Simulation summary

(112̄0) W₃BC₂ surface in P6̄m2 by DFT (r2SCAN) → surface energy 2.89 J/m2